Computed values

According to HSE06, Mg$_3$HgO$_2$S$_2$ (C2, #5) has an average volume per atom of 17 Å³/atom.